DFT results

Within r2SCAN+U, CrF10Mn4 [R-3m] is found to have an average electron effective mass of 0.56 mₑ.
Within r2SCAN meta-GGA, MgGaO(BO3) [Pnma] is found to have an average electron effective mass of 0.43 mₑ.
AcF8H2Hg [P-1] was studied in r2SCAN meta-GGA, where its average electron effective mass equals 20.00 mₑ.
AuO [P2_1/c] was studied in r2SCAN meta-GGA, where its average electron effective mass equals 0.88 mₑ.
Within r2SCAN+rVV10, Ca3Cl8In2 [C2/m] is found to have an average electron effective mass of 2.50 mₑ.
Within r2SCAN+rVV10, C4HClN2S2 [P21/c] is found to have an average electron effective mass of 2.10 mₑ.
Within r2SCAN meta-GGA, NaTlRuF6 [P312] is found to have an average electron effective mass of 15.00 mₑ.
Within r2SCAN meta-GGA, Ca2O8Pd3 [C2/m] is found to have an average electron effective mass of 2.10 mₑ.
U2PuO6 [Immm] was studied in r2SCAN+U, where its average electron effective mass equals 3.40 mₑ.
AgSbH2F8 [P-1] was studied in r2SCAN+rVV10, where its average electron effective mass equals 0.66 mₑ.
Within r2SCAN meta-GGA, GdCmZr2O7 [Imma] is found to have an average electron effective mass of 0.72 mₑ.
Bi6MgNb3O18 [P1] was studied in r2SCAN meta-GGA, where its average electron effective mass equals 5.50 mₑ.
BrLuS [Pmmn] was studied in r2SCAN+rVV10, where its average electron effective mass equals 0.67 mₑ.
CaCl6Rb4 [R-3c] was studied in r2SCAN+rVV10, where its average electron effective mass equals 0.46 mₑ.
Within r2SCAN+rVV10, Cl6CsNbTl [C2/c] is found to have an average electron effective mass of 9.20 mₑ.
Within r2SCAN+U, CaFeIO2 [C2/m] is found to have an average electron effective mass of 25.00 mₑ.
Ba2InSmTe5 [Cmc2_1] was studied in r2SCAN+rVV10, where its average electron effective mass equals 0.26 mₑ.
Within r2SCAN+rVV10, NaPaTe4Tl2 [P2/m] is found to have an average electron effective mass of 6.50 mₑ.
Within r2SCAN meta-GGA, CaNa2O4Pu [P2/m] is found to have an average electron effective mass of 5.90 mₑ.
Within r2SCAN+rVV10, C16H23NO8 [P1] is found to have an average electron effective mass of 20.00 mₑ.
Within r2SCAN meta-GGA, Li2O4Pu [Pnma] is found to have an average electron effective mass of 5.00 mₑ.
InS5SbSr2 [Cmc2_1] was studied in r2SCAN+rVV10, where its average electron effective mass equals 0.50 mₑ.
Within r2SCAN meta-GGA, Br2Li4S [P4_122] is found to have an average electron effective mass of 0.43 mₑ.
MgNpBr6 [C2/m] was studied in r2SCAN+rVV10, where its average electron effective mass equals 8.10 mₑ.